Simulation summary

Brittle cleavage on a (100) plane containing an interstitial hydrogen layer in copper (Fm-3m) (3.92 H atoms/nm² (1 per 4 primitive surface cells), charge-neutral supercell, cleaved between atomic layers 1.79 Å apart) was studied in r2SCAN, where its traction at a rigid opening displacement of 2.2 Å equals 4.42 GPa.